Computed values

- CaHf4Ge4 in P21/c: r2SCAN compression modulus 110 GPa
- MoIr2 in P21/m: r2SCAN compression modulus 355 GPa
- Mn3Co3Ga2 in Pmmm: r2SCAN compression modulus 103 GPa
- K8Tl3Nb2O6F9 in No. 139: r2SCAN compression modulus 52 GPa